{"compound": "anatase TiO₂ co-doped with 1 In on Ti and 1 F on O sites per 16 formula units", "system": "minimum-energy arrangement among those tried, cell and ions relaxed to zero stress, Pmm2, a ≤ b along the undistorted anatase axes", "method": "r2SCAN+rVV10", "remark": "this method missed its lab check; the cell is polar, so this may be a frozen ferroelectric's response", "soft-mode frequency along a [cm-1]": 247, "soft-mode frequency along b [cm-1]": 48, "soft-mode frequency along c [cm-1]": 294, "soft-mode share of the ionic permittivity along a": 0.61, "soft-mode share of the ionic permittivity along b": 0.29, "soft-mode share of the ionic permittivity along c": 0.11}
{"compound": "perovskite (BaTiO₃)_8 containing 1 Ba-site Bi and 1 Ti-site Sc", "system": "one quasi-random supercell, stress: none, space group: R3m, pseudocubic axes: a ≤ b ≤ c", "method": "DFT-PBEsol", "remark": "the same calculation in r2SCAN+rVV10 missed its lab check; the cell is polar, so this may be a frozen ferroelectric's response", "soft-mode frequency along a [cm-1]": 40, "soft-mode frequency along b [cm-1]": 40, "soft-mode frequency along c [cm-1]": 40, "soft-mode share of the ionic permittivity along a": 0.28, "soft-mode share of the ionic permittivity along b": 0.28, "soft-mode share of the ionic permittivity along c": 0.28}
{"compound": "perovskite (CaTiO₃)_8 containing 4 Ca-site La and 4 Ti-site Sc", "system": "space group P1, single quasi-random configuration, relaxed stress-free cell, referred to pseudocubic axes a ≤ b ≤ c", "method": "DFT-PBEsol", "remark": "the same calculation in r2SCAN+rVV10 missed its lab check; the perovskite cell's tilts and polarity may come from its cation order; the cell is polar, so this may be a frozen ferroelectric's response", "soft-mode frequency along a [cm-1]": 133, "soft-mode frequency along b [cm-1]": 101, "soft-mode frequency along c [cm-1]": 162, "soft-mode share of the ionic permittivity along a": 0.14, "soft-mode share of the ionic permittivity along b": 0.28, "soft-mode share of the ionic permittivity along c": 0.14}
{"compound": "rock-salt MgO with 1 Hf in place of Mg and 1 vacant Mg site in a 16 f.u. cell", "system": "zero-stress geometry in I4/mmm, lowest-energy atomic arrangement found, axes chosen so that apc ≤ bpc ≤ cpc", "method": "r2SCAN+rVV10", "remark": "this method missed its lab check", "soft-mode frequency along a [cm-1]": 265, "soft-mode frequency along b [cm-1]": 265, "soft-mode frequency along c [cm-1]": 290, "soft-mode share of the ionic permittivity along a": 0.15, "soft-mode share of the ionic permittivity along b": 0.15, "soft-mode share of the ionic permittivity along c": 0.41}
{"compound": "rutile TiO2 with 1 Lu for Ti and 1 F for O in 16 formula units", "system": "lowest arrangement found, stress-free, space group Cm, the ideal rutile cell's axes a ≤ b", "method": "r2SCAN+rVV10", "remark": "this method missed its lab check; the rutile cell can't hold a distortion that may lower it; the cell is polar, so this may be a frozen ferroelectric's response; undoped rutile TiO2 comes out much too soft", "soft-mode frequency along a [cm-1]": 41, "soft-mode frequency along b [cm-1]": 41, "soft-mode frequency along c [cm-1]": 35, "soft-mode share of the ionic permittivity along a": 0.17, "soft-mode share of the ionic permittivity along b": 0.17, "soft-mode share of the ionic permittivity along c": 0.67}
{"compound": "cell of 16 SrO formula units in the NaCl structure with 8 Ba substituting for Sr", "system": "space group P1, single quasi-random configuration, relaxed stress-free cell, referred to pseudocubic axes a ≤ b ≤ c", "method": "DFT-PBEsol", "remark": "the same calculation in r2SCAN+rVV10 missed its lab check", "soft-mode frequency along a [cm-1]": 60, "soft-mode frequency along b [cm-1]": 65, "soft-mode frequency along c [cm-1]": 60, "soft-mode share of the ionic permittivity along a": 0.52, "soft-mode share of the ionic permittivity along b": 0.21, "soft-mode share of the ionic permittivity along c": 0.12}
{"compound": "8-formula-unit CaTiO₃ perovskite supercell with 1 Ce substituted for Ti", "system": "stress-free cell, P1, pseudocubic setting with a ≤ b ≤ c", "method": "DFT (LDA)", "remark": "the same calculation in r2SCAN+rVV10 missed its lab check; the cell is polar, so this may be a frozen ferroelectric's response", "soft-mode frequency along a [cm-1]": 118, "soft-mode frequency along b [cm-1]": 109, "soft-mode frequency along c [cm-1]": 118, "soft-mode share of the ionic permittivity along a": 0.11, "soft-mode share of the ionic permittivity along b": 0.19, "soft-mode share of the ionic permittivity along c": 0.18}
{"compound": "perovskite (SrHfO₃)_8 containing 1 Hf-site Zn and 2 Sr-site La", "system": "zero-stress geometry in P1, lowest-energy atomic arrangement found, axes chosen so that apc ≤ bpc ≤ cpc", "method": "DFT (LDA)", "remark": "the same calculation in r2SCAN+rVV10 missed its lab check", "soft-mode frequency along a [cm-1]": 132, "soft-mode frequency along b [cm-1]": 243, "soft-mode frequency along c [cm-1]": 243, "soft-mode share of the ionic permittivity along a": 0.15, "soft-mode share of the ionic permittivity along b": 0.09, "soft-mode share of the ionic permittivity along c": 0.10}
{"compound": "8-formula-unit SrZrO₃ perovskite supercell with 2 Sn substituted for Zr", "system": "one quasi-random supercell, stress: none, space group: P21/m, pseudocubic axes: a ≤ b ≤ c", "method": "DFT-PBEsol", "remark": "the same calculation in r2SCAN+rVV10 missed its lab check", "soft-mode frequency along a [cm-1]": 115, "soft-mode frequency along b [cm-1]": 142, "soft-mode frequency along c [cm-1]": 142, "soft-mode share of the ionic permittivity along a": 0.23, "soft-mode share of the ionic permittivity along b": 0.11, "soft-mode share of the ionic permittivity along c": 0.14}
{"compound": "perovskite BaTiO₃:K,Nb with 4 K_Ba and 4 Nb_Ti per 8 formula units", "system": "unstressed Cc phase, one quasi-random configuration, a ≤ b ≤ c in the pseudocubic frame", "method": "DFT (LDA)", "remark": "the same calculation in r2SCAN+rVV10 missed its lab check; the cell is polar, so this may be a frozen ferroelectric's response", "soft-mode frequency along a [cm-1]": 101, "soft-mode frequency along b [cm-1]": 112, "soft-mode frequency along c [cm-1]": 112, "soft-mode share of the ionic permittivity along a": 0.36, "soft-mode share of the ionic permittivity along b": 0.13, "soft-mode share of the ionic permittivity along c": 0.13}